Computed values

r2SCAN gives TlNaSe (space group No. 129) a volumetric mass density of 6.06 g/cm³, an energy above the lowest-energy combination of other phases of 42 meV atom⁻¹ and a crystal binding energy relative to isolated atoms of 2.71 eV/atom.